At the DFT-r2SCAN level, Ba3AlO4F (space group Pnma, #62) shows a ρ_calc of 5.56 g/cm3, a decomposition energy (negative if stable) of 48 meV/atom and an energy of cohesion of 5.68 eV per atom.
According to DFT-r2SCAN, the Co-Ni compound Co2Ni (space group Cmcm, #63) has a ρ_calc of 9.24 g/cm3, a decomposition energy (negative if stable) of 15 meV/atom, an energy of cohesion of 4.68 eV per atom and a DOS(E_F) of 0.68 per eV per atom.